Simulation summary

Crystal & Method & Remark & Energy of formation from CH$_{4}$(g), H$_{2}$O(g) and H$_{2}$(g) [eV] \\
\hline
CH3CH(CH)OH adsorbed on Rh(111) & optB88-vdW//rev-vdW-DF2 & the same calculation in rev-vdW-DF2 missed its lab check; some starts fell apart, so it may be short-lived & 2.13 \\